## CaH in R-3m, #166
rev-vdW-DF2 results
net spin moment: 0.00 Bohr magnetons per atom

## Pd5Se8 in P-1, #2
r²SCAN results
net spin moment: 0.00 Bohr magnetons per atom

## V3CP in Cmcm, #63
r²SCAN results
net spin moment: 0.00 Bohr magnetons per atom

## Pd6Au5As in Immm, #71
r²SCAN results
net spin moment: 0.00 Bohr magnetons per atom

## Mn13Fe3 in Amm2, #38
r²SCAN results
net spin moment: 0.36 Bohr magnetons per atom

## LuPtIn in P-62m
r²SCAN results
net spin moment: 0.00 Bohr magnetons per atom

## Rb2Ti4O9 in C2/m, #12
r²SCAN results
net spin moment: 0.00 Bohr magnetons per atom

## Hg2CdS3 in Cc, #9
r²SCAN+rVV10 results
net spin moment: 0.00 Bohr magnetons per atom

## Bi2Sn3Te6 in R-3m
r²SCAN+rVV10 results
net spin moment: 0.00 Bohr magnetons per atom

## SrAu2GeSe4 in C2221, #20
r²SCAN+rVV10 results
net spin moment: 0.00 Bohr magnetons per atom

## AgCuHgSnTe4 in I-4, #82
HSE06+D3 results
net spin moment: 0.00 Bohr magnetons per atom

## pyrochlore KNbO3
HSE06 results
net spin moment: 0.00 Bohr magnetons per atom

## TiPt2Cu in I4/mmm, #139
r²SCAN results
net spin moment: 0.00 Bohr magnetons per atom

## Cr47MnC48 in P-62m, #189
r²SCAN results
net spin moment: 0.00 Bohr magnetons per atom

## InGaAsP in R3m, #160
r²SCAN+rVV10 results
net spin moment: 0.00 Bohr magnetons per atom

## PrRh2Zn9 in I41/amd, #141
r²SCAN+rVV10 results
remark: 4f moments left out
net spin moment: 0.00 Bohr magnetons per atom

## Li6CdCl8 in Fm-3m
r²SCAN+rVV10 results
net spin moment: 0.00 Bohr magnetons per atom

## TiP in Fm-3m, #225
r²SCAN results
net spin moment: 0.00 Bohr magnetons per atom

## CaSnO3 in R-3, #148
r²SCAN+rVV10 results
net spin moment: 0.00 Bohr magnetons per atom

## KSbO3-type La3Ir3O11
r²SCAN results
remark: the magnetic order is undecided
net spin moment: 0.00 Bohr magnetons per atom

## ScSbTe3 in R3m
r²SCANh results
net spin moment: 0.00 Bohr magnetons per atom

## LiSrSb in Pnma, #62
HSE06+D3 results
net spin moment: 0.00 Bohr magnetons per atom

## AgIrS2 in P21/m, #11
r²SCAN results
net spin moment: 0.00 Bohr magnetons per atom

## LaYIn6 in P4/mmm, #123
r²SCAN results
net spin moment: 0.00 Bohr magnetons per atom